Simulation summary

compound  case  theory  remark  stable charge across the gap of bixbyite In2O3 [e]
an O vacancy with 2 N in place of 2 O beside it near the interface of amorphous Al2O3 on bixbyite In2O3(001)  0.0 Å into the bixbyite In2O3 from interface 1  r2SCAN  one site in one model; shallow levels aren't counted; includes a wider rearrangement of the stack  4